DFT results

compound	space group	method	mobility of holes at 600 K by AMSET [cm²/(V s)]	peak power factor with holes at 600 K by AMSET [μW/(cm K²)]	Seebeck coefficient with 10¹⁹ holes per cm³ at 600 K by AMSET [μV/K]	peak figure of merit with holes at 600 K for an assumed lattice	mobility of holes at 600 K by AMSET along the second-best axis [cm²/(V s)]	rate at which polar phonons scatter holes in the pure crystal at 600 K [per ps]
TiGeO3	R-3, #148	AMSET without the carriers' screening of phonons (r2SCAN's bands fitted to HSE06's, with spin-orbit coupling)	19	2.4	263	0.13	22	154.8